1. Au2CdF12 (#15): r2SCAN shifted to the HSE06 gap direct absorption onset at α = 1 μm⁻¹ 4.34 eV, calculated absorption onset relative to the band gap 0.16 eV, direct absorption onset at α = 10 μm⁻¹ 4.53 eV, α at 589 nm (direct transitions only) 0.00 per μm, ideal solar cell efficiency η (thickness L = 0.5 μm, direct absorption) 0.0 %
2. RbZnTiCl6 (C2): r2SCAN+U+rVV10 shifted to the HSE06 gap direct absorption onset at α = 1 μm⁻¹ 2.86 eV, calculated absorption onset relative to the band gap 0.02 eV, direct absorption onset at α = 10 μm⁻¹ 4.81 eV, α at 589 nm (direct transitions only) 0.00 per μm, ideal solar cell efficiency η (thickness L = 0.5 μm, direct absorption) 1.5 %
3. Cu(AsF6)F (Imma): r2SCAN shifted to the HSE06 gap direct absorption onset at α = 1 μm⁻¹ 5.76 eV, calculated absorption onset relative to the band gap 0.78 eV, direct absorption onset at α = 10 μm⁻¹ 6.39 eV, α at 589 nm (direct transitions only) 0.00 per μm, ideal solar cell efficiency η (thickness L = 0.5 μm, direct absorption) 0.0 %
4. NaCdInBr6 (P312): r2SCAN+rVV10 shifted to the HSE06 gap direct absorption onset at α = 1 μm⁻¹ 3.66 eV, calculated absorption onset relative to the band gap 0.11 eV, direct absorption onset at α = 10 μm⁻¹ 4.46 eV, α at 589 nm (direct transitions only) 0.00 per μm, ideal solar cell efficiency η (thickness L = 0.5 μm, direct absorption) 0.7 %
5. MoPbCsF6 (#74): r2SCAN+U shifted to the HSE06 gap direct absorption onset at α = 1 μm⁻¹ 4.24 eV, calculated absorption onset relative to the band gap 1.02 eV, direct absorption onset at α = 10 μm⁻¹ 5.53 eV, α at 589 nm (direct transitions only) 0.00 per μm, ideal solar cell efficiency η (thickness L = 0.5 μm, direct absorption) 0.2 %
6. Ra2La2NiW2O12 (R-3m): r2SCAN+U shifted to the HSE06 gap direct absorption onset at α = 1 μm⁻¹ 4.26 eV, calculated absorption onset relative to the band gap 0.16 eV, direct absorption onset at α = 10 μm⁻¹ 5.01 eV, α at 589 nm (direct transitions only) 0.00 per μm, ideal solar cell efficiency η (thickness L = 0.5 μm, direct absorption) 0.0 %
7. BaSnF4 (P4/nmm): r2SCAN+rVV10 shifted to the HSE06 gap direct absorption onset at α = 1 μm⁻¹ 4.51 eV, calculated absorption onset relative to the band gap 0.11 eV, direct absorption onset at α = 10 μm⁻¹ 4.53 eV, α at 589 nm (direct transitions only) 0.00 per μm, ideal solar cell efficiency η (thickness L = 0.5 μm, direct absorption) 0.0 %
8. Ga2CaBa2O6 (#139): r2SCAN shifted to the HSE06 gap direct absorption onset at α = 1 μm⁻¹ 3.50 eV, calculated absorption onset relative to the band gap 0.68 eV, direct absorption onset at α = 10 μm⁻¹ 5.22 eV, α at 589 nm (direct transitions only) 0.00 per μm, ideal solar cell efficiency η (thickness L = 0.5 μm, direct absorption) 1.0 %
9. C10H11NO2 (#4): r2SCAN+rVV10 shifted to the HSE06 gap direct absorption onset at α = 1 μm⁻¹ 4.56 eV, calculated absorption onset relative to the band gap 0.07 eV, direct absorption onset at α = 10 μm⁻¹ 4.56 eV, α at 589 nm (direct transitions only) 0.00 per μm, ideal solar cell efficiency η (thickness L = 0.5 μm, direct absorption) 0.0 %
10. C14H12N4O3S (P21): r2SCAN+rVV10 shifted to the HSE06 gap direct absorption onset at α = 1 μm⁻¹ 2.97 eV, calculated absorption onset relative to the band gap 0.03 eV, direct absorption onset at α = 10 μm⁻¹ 4.10 eV, α at 589 nm (direct transitions only) 0.00 per μm, ideal solar cell efficiency η (thickness L = 0.5 μm, direct absorption) 4.1 %
11. PtC10N2H8Cl4 (#2): r2SCAN+rVV10 shifted to the HSE06 gap direct absorption onset at α = 1 μm⁻¹ 3.75 eV, calculated absorption onset relative to the band gap 0.25 eV, direct absorption onset at α = 10 μm⁻¹ 4.04 eV, α at 589 nm (direct transitions only) 0.00 per μm, ideal solar cell efficiency η (thickness L = 0.5 μm, direct absorption) 0.5 %
12. InFeCaO4 (#63): r2SCAN+U shifted to the HSE06 gap direct absorption onset at α = 1 μm⁻¹ 3.32 eV, calculated absorption onset relative to the band gap 0.18 eV, direct absorption onset at α = 10 μm⁻¹ 4.42 eV, α at 589 nm (direct transitions only) 0.00 per μm, ideal solar cell efficiency η (thickness L = 0.5 μm, direct absorption) 2.2 %
13. CuMg2F6 (P42/mnm): r2SCAN shifted to the HSE06 gap direct absorption onset at α = 1 μm⁻¹ 6.29 eV, calculated absorption onset relative to the band gap 1.78 eV, direct absorption onset at α = 10 μm⁻¹ 6.35 eV, α at 589 nm (direct transitions only) 0.00 per μm, ideal solar cell efficiency η (thickness L = 0.5 μm, direct absorption) 0.0 %
14. BaSr2CdO4 (Cmcm): r2SCAN shifted to the HSE06 gap direct absorption onset at α = 1 μm⁻¹ 3.68 eV, calculated absorption onset relative to the band gap 0.05 eV, direct absorption onset at α = 10 μm⁻¹ 4.59 eV, α at 589 nm (direct transitions only) 0.00 per μm, ideal solar cell efficiency η (thickness L = 0.5 μm, direct absorption) 0.6 %
15. SrAl4Sb2O12 (I4/m): r2SCAN shifted to the HSE06 gap direct absorption onset at α = 1 μm⁻¹ 5.84 eV, calculated absorption onset relative to the band gap 0.54 eV, direct absorption onset at α = 10 μm⁻¹ 6.42 eV, α at 589 nm (direct transitions only) 0.00 per μm, ideal solar cell efficiency η (thickness L = 0.5 μm, direct absorption) 0.0 %
16. C13H14N2O3S (#2): r2SCAN+rVV10 shifted to the HSE06 gap direct absorption onset at α = 1 μm⁻¹ 3.34 eV, calculated absorption onset relative to the band gap 0.01 eV, direct absorption onset at α = 10 μm⁻¹ 3.54 eV, α at 589 nm (direct transitions only) 0.00 per μm, ideal solar cell efficiency η (thickness L = 0.5 μm, direct absorption) 2.0 %
17. Ni4ZnO5 (#12): r2SCAN+U shifted to the HSE06 gap direct absorption onset at α = 1 μm⁻¹ 4.66 eV, calculated absorption onset relative to the band gap 0.75 eV, direct absorption onset at α = 10 μm⁻¹ 4.98 eV, α at 589 nm (direct transitions only) 0.00 per μm, ideal solar cell efficiency η (thickness L = 0.5 μm, direct absorption) 0.0 %
18. C5H6AgNO3 (#4): r2SCAN+rVV10 shifted to the HSE06 gap direct absorption onset at α = 1 μm⁻¹ 4.94 eV, calculated absorption onset relative to the band gap 0.07 eV, direct absorption onset at α = 10 μm⁻¹ 5.87 eV, α at 589 nm (direct transitions only) 0.00 per μm, ideal solar cell efficiency η (thickness L = 0.5 μm, direct absorption) 0.0 %
19. C12H20Cl2N2O2Pd (#4): r2SCAN+rVV10 shifted to the HSE06 gap direct absorption onset at α = 1 μm⁻¹ 3.66 eV, calculated absorption onset relative to the band gap 0.00 eV, direct absorption onset at α = 10 μm⁻¹ 3.87 eV, α at 589 nm (direct transitions only) 0.00 per μm, ideal solar cell efficiency η (thickness L = 0.5 μm, direct absorption) 0.6 %
20. Tl2KRbI4 (#10): r2SCAN shifted to the HSE06 gap with spin–orbit coupling direct absorption onset at α = 1 μm⁻¹ 3.45 eV, calculated absorption onset relative to the band gap 0.09 eV, direct absorption onset at α = 10 μm⁻¹ 3.87 eV, α at 589 nm (direct transitions only) 0.00 per μm, ideal solar cell efficiency η (thickness L = 0.5 μm, direct absorption) 1.5 %
21. ordered Ga0.25Al0.75N (#31): r2SCAN shifted to the HSE06 gap direct absorption onset at α = 1 μm⁻¹ 5.03 eV, calculated absorption onset relative to the band gap 0.07 eV, direct absorption onset at α = 10 μm⁻¹ 5.81 eV, α at 589 nm (direct transitions only) 0.00 per μm, ideal solar cell efficiency η (thickness L = 0.5 μm, direct absorption) 0.0 %
22. Li3LuI6 (C2): r2SCAN+rVV10 shifted to the HSE06 gap direct absorption onset at α = 1 μm⁻¹ 4.62 eV, calculated absorption onset relative to the band gap 0.28 eV, direct absorption onset at α = 10 μm⁻¹ 4.78 eV, α at 589 nm (direct transitions only) 0.00 per μm, ideal solar cell efficiency η (thickness L = 0.5 μm, direct absorption) 0.0 %
23. C12H14N2O4S (#7): r2SCAN+rVV10 shifted to the HSE06 gap direct absorption onset at α = 1 μm⁻¹ 3.95 eV, calculated absorption onset relative to the band gap 0.17 eV, direct absorption onset at α = 10 μm⁻¹ 3.95 eV, α at 589 nm (direct transitions only) 0.00 per μm, ideal solar cell efficiency η (thickness L = 0.5 μm, direct absorption) 0.0 %
24. Cu2C5NH4SBr (#7): r2SCAN shifted to the HSE06 gap direct absorption onset at α = 1 μm⁻¹ 3.06 eV, calculated absorption onset relative to the band gap 0.44 eV, direct absorption onset at α = 10 μm⁻¹ 3.16 eV, α at 589 nm (direct transitions only) 0.00 per μm, ideal solar cell efficiency η (thickness L = 0.5 μm, direct absorption) 3.2 %
25. FeKCsBr4 (#2): r2SCAN+U+rVV10 shifted to the HSE06 gap direct absorption onset at α = 1 μm⁻¹ 3.78 eV, calculated absorption onset relative to the band gap 0.22 eV, direct absorption onset at α = 10 μm⁻¹ 5.06 eV, α at 589 nm (direct transitions only) 0.00 per μm, ideal solar cell efficiency η (thickness L = 0.5 μm, direct absorption) 0.4 %
26. CaBe2N2 (I4/mcm): r2SCAN shifted to the HSE06 gap direct absorption onset at α = 1 μm⁻¹ 4.50 eV, calculated absorption onset relative to the band gap 0.82 eV, direct absorption onset at α = 10 μm⁻¹ 4.59 eV, α at 589 nm (direct transitions only) 0.00 per μm, ideal solar cell efficiency η (thickness L = 0.5 μm, direct absorption) 0.0 %
27. SrMnO4B (#62): r2SCAN+U shifted to the HSE06 gap direct absorption onset at α = 1 μm⁻¹ 3.82 eV, calculated absorption onset relative to the band gap 0.26 eV, direct absorption onset at α = 10 μm⁻¹ 4.22 eV, α at 589 nm (direct transitions only) 0.00 per μm, ideal solar cell efficiency η (thickness L = 0.5 μm, direct absorption) 0.3 %
28. C6H8Li2O4 (#2): r2SCAN+rVV10 shifted to the HSE06 gap direct absorption onset at α = 1 μm⁻¹ 6.72 eV, calculated absorption onset relative to the band gap 0.02 eV, direct absorption onset at α = 10 μm⁻¹ 7.26 eV, α at 589 nm (direct transitions only) 0.00 per μm, ideal solar cell efficiency η (thickness L = 0.5 μm, direct absorption) 0.0 %
29. NH4ZrF5·H2O (#14): r2SCAN+rVV10 shifted to the HSE06 gap direct absorption onset at α = 1 μm⁻¹ 8.12 eV, calculated absorption onset relative to the band gap 0.03 eV, direct absorption onset at α = 10 μm⁻¹ 8.20 eV, α at 589 nm (direct transitions only) 0.00 per μm, ideal solar cell efficiency η (thickness L = 0.5 μm, direct absorption) 0.0 %
30. NaTi2O2(AsO4) (C2/c): r2SCAN shifted to the HSE06 gap direct absorption onset at α = 1 μm⁻¹ 4.46 eV, calculated absorption onset relative to the band gap 0.19 eV, direct absorption onset at α = 10 μm⁻¹ 4.61 eV, α at 589 nm (direct transitions only) 0.00 per μm, ideal solar cell efficiency η (thickness L = 0.5 μm, direct absorption) 0.0 %
31. C3H7N4Cl (#15): r2SCAN+rVV10 shifted to the HSE06 gap direct absorption onset at α = 1 μm⁻¹ 5.54 eV, calculated absorption onset relative to the band gap 0.18 eV, direct absorption onset at α = 10 μm⁻¹ 5.73 eV, α at 589 nm (direct transitions only) 0.00 per μm, ideal solar cell efficiency η (thickness L = 0.5 μm, direct absorption) 0.0 %
32. Zn2SrK2H8 (#166): r2SCAN shifted to the HSE06 gap direct absorption onset at α = 1 μm⁻¹ 5.16 eV, calculated absorption onset relative to the band gap 0.20 eV, direct absorption onset at α = 10 μm⁻¹ 5.19 eV, α at 589 nm (direct transitions only) 0.00 per μm, ideal solar cell efficiency η (thickness L = 0.5 μm, direct absorption) 0.0 %